Computed values

Compound & Space group & Theory & Remark & Formation energy [eV/atom] \\
\hline
SnSi5 & P-6m2 & MS2 & doubtful: it includes the strain energy of another functional's geometry & 0.13 \\
Sn$_2$Si$_3$C$_5$ & Cm & DFT-PBE & - & 0.24 \\